First-principles data

a shorted capacitor of polar (Pca21) Hf0.5Zr0.5O2 (001) between Ti-ended TiN(111) electrodes, 8 cation planes thick, ordered alloy, rock-salt TiN strained to fit the film, abrupt single-domain model, polarization counted from cubic fluorite, with 1/2 O added and 1/2 H added for each outermost cation at its top interface, polarized toward the top interface
functional: r2SCAN+rVV10
remark: the same calculation in HSE06 missed its lab check
Schottky barrier for electrons Φ_Bn (P away from the contact): 0.96 eV
Φ_n (P pointing toward the interface): 1.01 eV
hole SBH at the interface on the tail side of the polarization vector: 3.67 eV
p-type SBH (polarization into the interface): 3.61 eV